| compound | case | functional | remark | reaction energy with each species adsorbed separately [eV] |
|---|---|---|---|---|
| SiH3Cl(ads) → SiH3(ads) + Cl(ads) on the Mo(110) surface | - | r2SCAN+rVV10//rev-vdW-DF2 | not checked against measurements | -1.03 |
| dissociation of adsorbed SiCl2 into adsorbed SiCl and Cl on Si-precovered Ru(0001) (15.7 Si atoms per nm²) | 1.02 nm² cell | RPBE//rev-vdW-DF2 | not checked against measurements; the layer is metastable | -0.10 |